Calculated properties

Q: What does GGA-PBEsol give for SnPb2CGe2 (P3m1)?
A: The density of electronic states g(E) within roughly 0.2 eV on either side of the Fermi level is 0.383 states/eV per atom.

Task: estimate the LDA result for monoclinic Ti2P3I3 (No. 6) (cell parameters taken from Hf2P3I3) (remark: doubtful).
Answer: density of electronic states g(E) within roughly 0.2 eV on either side of the Fermi level 0.352 states/eV per atom

Task: estimate the GGA-PBE result for Li2MgSnGe2 (R3m) (+0.8% biaxial strain in the (0001) plane).
Answer: density of electronic states g(E) within roughly 0.2 eV on either side of the Fermi level 0.165 states/eV per atom, E(ε) − E(0) 0.706 meV atom⁻¹ and average in-plane stress (σ_xx + σ_yy)/2 (tensile > 0) 0.736 GPa

Q: What does SCAN give for orthorhombic NbVN2 (No. 25)?
A: The density of electronic states g(E) within roughly 0.2 eV on either side of the Fermi level is 0.110 states/eV per atom.

Q: What does r²SCAN give for rhombohedral ZrNb3N4 (No. 166) (remark: doubtful)?
A: The density of electronic states g(E) within roughly 0.2 eV on either side of the Fermi level is 0.445 states/eV per atom.

Q: What does GGA-PBE give for NiAs-type PtBi (No. 194)?
A: The density of electronic states g(E) within roughly 0.2 eV on either side of the Fermi level is 0.481 states/eV per atom and the average Fermi velocity is 8.660 10⁵ m/s.

Q: What does LDA give for orthorhombic Ag3Cu3Sn2 (No. 25) (biaxially strained by -1.5% in the (001) plane, cell otherwise fixed)?
A: The density of electronic states g(E) within roughly 0.2 eV on either side of the Fermi level is 0.263 states/eV per atom, the E(ε) − E(0) is 5.994 meV atom⁻¹ and the average in-plane stress (σ_xx + σ_yy)/2 (tensile > 0) is -4.219 GPa.

Task: estimate the SCAN result for orthorhombic ordered Sn0.375Si0.625 (No. 35) (cell parameters taken from Ge3Si5).
Answer: density of electronic states g(E) within roughly 0.2 eV on either side of the Fermi level 0.027 states/eV per atom

Q: What does LDA give for trigonal HfVTiO6 (No. 156)?
A: The density of electronic states g(E) within roughly 0.2 eV on either side of the Fermi level is 0.315 states/eV per atom, the spin polarization near the Fermi level is 100 % and the maximum local spin moment is 0.993 μB.

Task: estimate the BLYP result for tetragonal Ag6InSn (No. 123) (remark: doubtful).
Answer: density of electronic states g(E) within roughly 0.2 eV on either side of the Fermi level 0.358 states/eV per atom

Task: estimate the rVV10 result for rhombohedral NbO2 (No. 166).
Answer: density of electronic states g(E) within roughly 0.2 eV on either side of the Fermi level 0.862 states/eV per atom and average Fermi velocity 2.640 10⁵ m/s

Q: What does GGA-PBEsol give for an isolated sheet of AlInSeTe2?
A: The density of electronic states g(E) within roughly 0.2 eV on either side of the Fermi level is 0.289 states/eV per atom.